r²SCAN-L run on KRuO3 (R-3m), substitutional Fe impurity at the Ru site, site fraction 1/8 finished: density of states within about 0.4 eV of the Fermi level = 0.334 states/eV per atom, spin polarisation near the Fermi level = -8.18 %, net spin moment of the cell = 1.964 μB, largest spin moment on one atom = 1.353 μB
r²SCAN+SOC run on Ti3GaC (R-3m) finished: density of states within about 0.4 eV of the Fermi level = 0.635 states/eV per atom